Calculated properties

We ran r2SCAN+rVV10 on the antipolar Pbca polymorph of Hf0.5Zr0.5O2 containing 12.5% vanadium in its cation sublattice and 6.25% nitrogen in its anion sublattice (fully relaxed, single Hf14Zr14V4O60N4 SQS) (remark: not checked against measurements) and found that its total energy relative to the ferroelectric orthorhombic phase (Pca21) is 18.0 meV per formula unit.
When an interstitial H atom complexed with substitutional Ta on the Hf site (H_i–Ta_Hf) in m-hafnia (charge 0, C1 symmetry, atom: the defect's H, with 1 Ta, 2 O and 1 Hf as neighbours) is calculated with r2SCAN, the on-site IFC along the stiffest principal axis (rest of the lattice fixed) is 13.8 eV/Å², the on-site force constant along the intermediate principal axis (all other atoms fixed) is 5.86 eV/Å², the on-site force constant along the softest direction (all other atoms fixed) is 3.54 eV/Å² and the E_ZP(H) − E_ZP(D) in the harmonic approximation is 75 meV.
We ran LC-ωPBE-D3(BJ)/SMD//B3LYP-D4 on the aqueous oxidation of the Si-C bond of Si(OH)3-CH2SiH3 (a cluster model of SiC or SiCO) by peracetic acid (3 further explicit waters, etchant at 1 mol/L, multistep oxidation) (remark: this method missed its lab check) and found that its activation free energy at 25 °C (largest rise from the reactants or any earlier minimum) is 181.0 kJ/mol and its log10 of the per-bond transition state theory rate in s⁻¹ at 25 °C in 1 M etchant is -18.9.
We ran rev-vdW-DF2//r2SCAN+rVV10 on the reaction [C6H13S]* + Ru(tmm)(CO)3 → [C6H13S]Ru(tmm)(CO)2* + CO (Ru(tmm)(CO)3 = tricarbonyl(trimethylenemethane)ruthenium) at a full inhibitor layer of hexanethiol (bound by HexSH → C6H13S* + ½ H2; 5.6 per nm²), less one molecule per cell, on bare TiN(100) (1.78 nm² cell) (remark: not checked against measurements; a higher saddle may lie on the way; an unconfirmed saddle; its electronic state is in doubt; other bonds change too) and found that its surface reaction barrier starting from the adsorbed state is 3.28 eV.